Computed values

Compound; Space group; Case; Functional; Minimum optical phonon frequency ω_min at the Γ point (imaginary modes negative) [cm^-1]
Cd2ZnSe3; P3m1; -; CHGNet 0.3.0 (machine-learned potential); 13.91
TiNbAu; #129; at 8 GPa; DFT (r2SCAN); 87.22
Y2HfZrN2O4; #5; -; MACE-MPA-0+D3(BJ) (machine-learned potential); 100.4
2H-tungsten telluride; #194; +1.6% uniaxial strain along [0001], other dimensions held; rVV10; 18.45